Computed values

Compound	Symmetry	System	Method	Remark	Result
tetragonal In3NiSc4	#123	no spin	SCAN	doubtful: it includes the strain energy of another functional's geometry	relative energy E_rel (FM-initialized state taken as zero) 76.14 meV per Ni atom
tetragonal InAu2Pu2	#127	-	r2SCAN	not the ground state	V/N 25 Å³ per atom
tetragonal Au2CaSi2	#139	-	RPA@r²SCAN	-	formation energy from the elements -0.4 eV atom⁻¹
tetragonal Sn2RuMnGd	#119	-	PET-OMat-S (machine-learned potential)	-	elastic tensor component C11 97.26 GPa; elastic tensor component C12 76.11 GPa; elastic tensor component C13 83.26 GPa; elastic tensor component C33 134.2 GPa; elastic tensor component C44 -71.26 GPa
triclinic NiAlMo8Ti2	#2	-	EAM (force field)	without LO-TO splitting	highest phonon wavenumber at q = 0 (without LO–TO splitting) 310 cm⁻¹
trigonal Al4Cu5Co	#156	-	HISS	doubtful: the run may have ended in a false, metastable or unconverged electronic or spin state	V/N 14 Å³ per atom
CoNi3Ag2	P3m1	-	PBEsol	-	V/N 13 Å³ per atom
rhombohedral PbCo2La2	#166	-	rev-vdW-DF2	-	density of states N(E) averaged over approximately EF ± 0.2 eV 1.020 states/eV per atom